Simulation summary

DFT (LDA) gives a 2D form of Mo2 S1 Se2 Te1 a mixing enthalpy ΔH_mix with respect to Mo2S3Te and Mo2Se3Te in the same 2D structure of 1.279 meV atom⁻¹.